Computed values

| compound | space group | theory | remark | formation energy [eV/atom] |
|---|---|---|---|---|
| HfTiZnGa | I-4m2 | RPA@r²SCAN | - | -0.32 |
| orthorhombic RbAuS2 | Pmmm | LDA | - | -0.66 |
| orthorhombic Sc5P4As | Immm | MS0 | - | -1.58 |
| tetragonal Ti2MoSi | P42/mmc | r²SCAN | - | -0.45 |
| rhombohedral Y2In2Se | R-3m | BLYP | doubtful: it includes the strain energy of another functional's geometry | -0.86 |
| Ca3In2Ge | Cmmm | GGA-PBEsol | - | -0.54 |
| RbBaSrO6I | R3 | r²SCAN | - | -1.84 |
| RhSc3S6 | R-3 | PET-OMat-S (machine-learned potential) | - | -1.48 |
| rhombohedral TiAlH6 | R-3 | GGA-PBEsol | - | 0.06 |
| tetragonal CsBe4P2As | P4/mmm | LAK | - | -0.35 |
| cubic HgMg3Se4 | P-43m | HSE | - | -1.13 |
| monoclinic Ag2CdGeSe2Te2 | C2 | r²SCAN+SOC | - | -0.28 |
| trigonal TlNaCu2Se2 | P-3m1 | LDA | doubtful: it includes the strain energy of another functional's geometry | -0.38 |
| rhombohedral Zr2InAs | R3m | PET-OMAD-S (machine-learned potential) | - | -0.71 |
| K4BeP2 | R-3m | PET-OMat-S (machine-learned potential) | - | -0.39 |
| rhombohedral Zn2In3GaO8 | R-3m | GGA-PBEsol | - | -1.62 |
| tetragonal Y3Ag2Ga | P4/mmm | GGA-PBEsol | - | -0.45 |
| tetragonal MoIr4Al5 | P4/mmm | optB88-vdW | doubtful: it includes the strain energy of another functional's geometry | -0.77 |
| monoclinic Ga4NP2As | Cm | HSE | - | -0.36 |
| tetragonal calcium magnesium silicide (CaMgSi) | P4/nmm | GGA-PBEsol | - | -0.43 |
| W4SiGe7 | Imm2 | BLYP | doubtful: it includes the strain energy of another functional's geometry | 0.37 |
| orthorhombic Cd3Zn2Al | Cmmm | PET-OMAD-S (machine-learned potential) | - | 0.11 |
| Mg3CaO4 | Pmmm | r²SCAN | - | -2.98 |
| SrV2O6 | C2/m | AM05 | - | -2.74 |